First-principles data

Bi2MgO6Ti (R3)
functional: r2SCAN
stiffness matrix element C11: 215 GPa
stiffness matrix element C12: 110 GPa
stiffness matrix element C13: 36.2 GPa
stiffness matrix element C33: 145 GPa
stiffness matrix element C44: 40.6 GPa
stiffness matrix element C14: 26.0 GPa